When an unsupported (001) nanosheet comprising 6 cationic layers of orthorhombic Pca21-Hf0.5Zr0.5O2 (polar axis ∥ c, alternating Hf/Zr planes, 3 H2O added per face per 26 Å², +/− faces from as-cut P) is calculated with PBEsol on r²SCAN+rVV10 geometries (remark: not checked against measurements; the film left that phase as it relaxed, and what it became depends on the search), the surface excess energy per unit area relative to the parent crystal and gaseous H2O at 0 K, averaged over both sides is -0.613 J m-2 and the energy with respect to the bulk monoclinic (P21/c) phase and isolated H2O at 0 K is -112.9 meV per cation. When a slab model of the cubic HfO2 (100) surface (Fm-3m, free-standing, 6 cation layers) (after adsorption of 2 H2O per 25 Å² on each of the two surfaces) is calculated with r²SCAN on r²SCAN+rVV10 geometries (remark: not checked against measurements; the film left that phase as it relaxed, and what it became depends on the search), the surface excess energy per unit area relative to the parent crystal and gaseous H2O at 0 K, averaged over both sides is -0.646 J m-2 and the energy with respect to the bulk monoclinic (P21/c) phase and isolated H2O at 0 K is 62.5 meV per cation. We ran LDA on r²SCAN+rVV10 geometries on an unsupported (101) nanosheet comprising 8 cationic layers of orthorhombic Pca21-ZrO2 (polar axis along c, 1 HF adsorbed on each surface per 37 Å² cell) (remark: not checked against measurements; includes the effect of the field from its faces' net charge; it may have no barrier to the lower form; only metastable) and found that its surface excess energy per unit area relative to the parent crystal and gaseous HF at 0 K, averaged over both sides is 0.777 J m-2 and its energy with respect to the bulk monoclinic (P21/c) phase and isolated HF at 0 K is 264.8 meV per cation. We ran one-shot HSE06 on r²SCAN+rVV10 orbitals and geometries on an isolated GaN(110) slab of 16 cation planes built from the B1 (Fm-3m) phase (nothing adsorbed on either face) (remark: not checked against measurements; the film's outer layers changed phase) and found that its surface excess energy per unit area relative to the parent crystal, averaged over both sides is 0.463 J m-2 and its E − E_bulk(wurtzite, P63mc) is 1017.1 meV per cation. When a freestanding (0001)-oriented film of wurtzite ZnO (P63mc, 6 cation layers thick) (2×2 lateral supercell (A = 36 Å²), F⁻ anions added on the positive polar face and H⁺ cations on the negative one, 1 per face) is calculated with r²SCAN on r²SCAN+rVV10 geometries (remark: not checked against measurements; unsure, as the film's gap is nearly or fully closed in r2SCAN+rVV10; includes the effect of the field from its faces' net charge), the surface excess energy per unit area relative to the parent crystal and gaseous HF at 0 K, averaged over both sides is 0.958 J m-2 and the E_rel (refs. bulk P63mc WZ and free HF, 0 K) is 180.2 meV per cation.